r²SCAN predicts that Li16Cu5Al11 (space group I-43m) has a plasmonic quality −ε1/ε2 at 633 nm of 2.80, a reflectance at 633 nm of 79 % and a redness a* less yellowness b* of 63. r²SCAN predicts that FMg3N3Nb (space group R3m) has a plasmonic quality −ε1/ε2 at 633 nm of 0.00, a reflectance at 633 nm of 16 %, a mean ε2 of the transitions between bands from 800 to 2500 nm of 4.9, a mean absorption of a small sphere in water from 700 to 1350 nm of 7.1 μm² per μm³ and a mean absorption of a small sphere in water from 400 to 700 nm of 5.4 μm² per μm³.